Computed values

Formula; Space group; Method; Spin polarisation at the Fermi level [%]
InPSr4; No. 15; DFT-r2SCAN; -81